Calculated properties

SrCaCu(PO4)2 (Cm) was studied in r2SCAN+U, where its ρ_calc equals 3.59 g/cm^3 and its energy above the lowest-energy combination of other phases equals 11 meV atom⁻¹.
Within r²SCAN, Nb5Ti2 (I4/mmm) is found to have an enthalpy of formation of 0.03 eV per atom.